LaMg5Ag2 [Immm]; r2SCAN; ⟨q_Bader⟩(La) 1.40 e; ⟨q_Bader⟩(Mg) 1.01 e; ⟨q_Bader⟩(Ag) -3.24 e
AuAg6Pd [P4/mmm]; r2SCAN (remark: metallic, and in good metals electrons carry most of the heat); bulk-to-shear modulus ratio 3.19; compressional wave velocity 3.79 km s⁻¹; shear wave velocity 1.78 km s⁻¹; mean acoustic wave velocity 2.01 km s⁻¹; Debye temperature 233 K; κL,min 0.62 W m-1 K-1
GaK2Sb2 [Pnma]; r²SCAN+rVV10; shortest Ga–Sb bond length 2.57 angstrom; shortest K–Sb bond length 3.46 angstrom
NpCs3Se4 [Cmmm]; r²SCAN+rVV10; valence-band separation Ev1 − Ev2 within the VBM spin channel 0.03 eV
Zn4Ni5Ta [P4/mmm]; r2SCAN; Fermi-level DOS projected onto Ta 5d orbitals (per eV per Ta atom) 0.85; Fermi-level DOS projected onto Ni 3d orbitals (per eV per Ni atom) 0.44; Fermi-level DOS projected onto Zn 3d orbitals (per eV per Zn atom) 0.009
CuLa2CsSe4 [Cmcm]; r²SCAN+rVV10; electron mass parallel to the a-axis 0.38 mₑ; me* along b 0.98 mₑ; electron m* (∥ c) 1.9 mₑ
Np2Ra3N6 [I4/mmm]; HSE06; theoretical band gap 0.00 eV
In2ScY4 [R-3m]; r2SCAN; L* (CIELAB colour) 75; a* 1; colour coordinate b* 8; C* (CIELAB color) 8
Cu3GdPb2Sr2O8 [P4/mmm]; r²SCAN+U; average Bader volume per Sr atom 16.4 Å3; average Bader volume per Pb atom 22.3 Å3; average Bader volume per Gd atom 13.5 Å3; average Bader volume per Cu atom 11.5 Å3; average Bader volume per O atom 13.2 Å3
Ni2Y5Te2 [Cmcm]; r²SCAN+rVV10; worst-axis ρ0λ 55.8 ×10⁻¹⁶ Ω m²
GaZn2Y2 [C2/m]; r2SCAN; C46 1.5 GPa
NiSi2P3 [Imm2]; r2SCAN; compression modulus 116 GPa
YBaKSi2O7 [P2_1/c]; r2SCAN; VB1–VB2 splitting 0.00 eV
Mg5Bi2 [C2/c]; r²SCAN+rVV10; interband imaginary permittivity ε″ at 3 eV 16; interband imaginary permittivity ε″ at 5 eV 3.2
Ti8Pd3Ag [P4/mmm]; r2SCAN; 3d-projected electron count per Ti site in the occupied bands 2.9; occupied Ti 3d band centre relative to EF -1.48 eV; 4d-projected electron count per Pd site in the occupied bands 9.2; occupied Pd 4d band centre relative to EF -4.10 eV; 4d-projected electron count per Ag site in the occupied bands 9.7; occupied Ag 4d band centre relative to EF -5.38 eV
CrSnSe4 [C2/m]; r²SCAN+rVV10; maximum spin moment within an atomic sphere 2.77 μ_B